First-principles data

Within harmonic transition-state theory on optB88-vdW//rev-vdW-DF2, CHCCHCCCH* dissociation to CHCCCHCC* + H* at the (10-11) surface of ruthenium (remark: the same calculation in rev-vdW-DF2 missed its lab check on barriers) is found to have a log10 of the forward rate constant in s⁻¹ (200 °C) of 5.3, a log10 of the forward rate constant in s⁻¹ (300 °C) of 6.7, a log10 of the forward rate constant in s⁻¹ (400 °C) of 7.7 and a log10 of the backward rate constant in s⁻¹ (300 °C, per site at unit coverages) of 5.5. Within harmonic transition-state theory on rev-vdW-DF2, the dissociation of adsorbed TaF into adsorbed Ta and F on Si-terminated TaSi2(10-12) (remark: this method missed its lab check on barriers) is found to have a log10 of the forward rate constant in s⁻¹ (200 °C) of -1.5, a log10 of the forward rate constant in s⁻¹ (300 °C) of 1.1, a log10 of the forward rate constant in s⁻¹ (400 °C) of 2.9 and a log10 of the backward rate constant in s⁻¹ (300 °C, per site at unit coverages) of 13.1. cyclo[CH2CH2CH2CH2CH2](ads) → cyclo[CH2CH2CH2CH2CH](ads) + H(ads) over Al-terminated RuAl (100) was studied in harmonic transition-state theory on optB88-vdW//rev-vdW-DF2 (remark: the same calculation in rev-vdW-DF2 missed its lab check on barriers), where its log10 of the forward rate constant in s⁻¹ (200 °C) equals -0.9, its log10 of the forward rate constant in s⁻¹ (300 °C) equals 1.3, its log10 of the forward rate constant in s⁻¹ (400 °C) equals 2.8, its log10 of the backward rate constant in s⁻¹ (300 °C, per site at unit coverages) equals 0.8 and its log10 of the reaction probability per collision from the gas (300 °C) equals -10.3. the splitting of surface-bound SiH2I2 into adsorbed SiHI2 and one hydrogen adatom on the silicon-terminated (112) face of tetragonal MoSi2 precovered with 12.1 oxygen atoms per square nanometer (lateral cell area: 1.24 nm²) was studied in harmonic transition-state theory on rev-vdW-DF2 (remark: this method missed its lab check on clean surfaces' barriers; the surface itself rearranges; the layer has a lower arrangement that the search missed; may include a further rebuilding of the surface), where its log10 of the forward rate constant in s⁻¹ (200 °C) equals 1.9, its log10 of the forward rate constant in s⁻¹ (300 °C) equals 3.7, its log10 of the forward rate constant in s⁻¹ (400 °C) equals 5.0 and its log10 of the backward rate constant in s⁻¹ (300 °C, per site at unit coverages) equals 0.6.